Simulation summary

MS1 predicts that a neutral vacancy on the gold sublattice (next to 3 Au and 11 Nb) in Nb13Au3 [#38] (cell size N_atoms = 32) has a density of states N(E) averaged over approximately E_F ± 0.4 eV of 0.898 states/eV per atom. r2SCAN predicts that ordered CdS0.6Se0.4 [#71] has a unit cell dimension a of 3.921 Å, a b lattice parameter of 5.560 Å, a c of 19.64 Å, a ρ of 6.328 g cm⁻³, an average nearest-neighbor distance ⟨d_NN⟩ of 2.742 Å and a Cd–neighbour distance averaged over the 6 closest atoms of 2.778 Å. HSE06 predicts that indium-site nickel (6-fold site) in In3S4 [#141] (substituted fraction x = 1/12) (remark: doubtful: it includes the strain energy of another functional's geometry) has a substitution energy of -1.1 eV. r2SCAN gives Br substituting for S (site 3 of 4) in Hf3NbS8 [P-3m1] (1 in 24) (remark: doubtful: it includes the strain energy of another functional's geometry) a substitution energy of 0.4 eV. HSE06 gives Zr2TaSi2 [#127] a bulk modulus B_0 of 171 GPa. r2SCAN predicts that InAl4P3Sb2 [#160] has a unit cell dimension a of 4.130 Å and a c of 50.64 Å. r²SCAN+rVV10 gives Al2GeSe(110) [#122] (6.1 Å slab) an E_vac − E_F of 5.1 eV. r2SCAN gives Ba2CN2Br2 [#12] an average nearest-neighbor distance for nitrogen atoms of 1.236 Å. r2SCAN predicts that La6GeSe5 [#12] has a ΔE_f of -2.1 eV per atom. HSEsol predicts that ordered AgCl0.5Br0.5(010) [#42] (17.7 Å slab) has a calculated lowest direct bandgap of 2.883 eV. HSE06 predicts that ordered LiBr0.5I0.5(010) [#8] (4.3 Å slab) has a calculated lowest direct bandgap of 5.838 eV. HSE06 gives silver-site manganese in ScAgSn2Se4 [#10] (substituted fraction x = 1/4) (remark: doubtful: the moment doesn't fit the electron count, so bands are partly filled on this k-mesh) a calculated largest energy gap near the Fermi level of 0.735 eV, a calculated E_gap (HOMO-LUMO) of 0.000 eV, a total spin moment per cell of 5.005 μB and a maximum site-projected spin moment of 4.497 μB. Measurements on HgS (P3121) find a band gap of 2.1 eV (red form). HSE06 predicts that HgS [#8] has a calculated E_g of 0.5 eV. MACE-MPA-0 (machine-learned potential) gives ZnAg4 [#71] a volume per atom of 17 A^3/atom. r2SCAN gives TiNi2SiGe [#42] a unit cell dimension a of 5.134 Å, a b lattice parameter of 5.136 Å, a c of 10.09 Å, a ρ of 6.641 g cm⁻³, an average nearest-neighbor distance ⟨d_NN⟩ of 2.353 Å and a Ni–neighbour distance averaged over the 8 closest atoms of 2.420 Å. PBEsol predicts that TiFePt2(100) [#139] (3.8 Å slab) (remark: doubtful) has an E_vac − E_F of 4.7 eV.